LDA gives ScMgNO (P4/mmm, #123) (+2.4% strain applied along the [001] axis) a strain energy of 5.488 meV per atom and a uniaxial stress (tension positive) of 7.134 GPa.
SevenNet-l3i5+D3(BJ) (machine-learned potential) gives CaMg5P4 (P-3m1) (+2.4% biaxial strain in the (0001) plane, other dimensions held) a strain energy of 11.82 meV per atom and a mean in-plane stress σ∥ (positive = tensile) of 3.780 GPa.
r2SCAN+D3(BJ)-ATM gives CaC2-type BaO2 (+0.75% strain applied along the [001] axis) a strain energy of 0.380 meV per atom and a uniaxial stress (tension positive) of 0.970 GPa.
PBEsol predicts that BaSeBr (Immm, #71) (-4.5% strain applied along the [010] axis) has a strain energy of 4.537 meV per atom and a uniaxial stress (tension positive) of -0.932 GPa.